Simulation summary

HLE17 predicts that Ba2CuGe3 in Fmmm has an electronic density of states near the Fermi level (within about 0.4 eV) of 0.293 states/eV per atom. DFT-HSE06 gives tin incorporated on the indium sublattice in InMgSr3 in C2/c (1 in every 6 substituted) an electronic density of states near the Fermi level (within about 0.4 eV) of 0.559 states/eV per atom.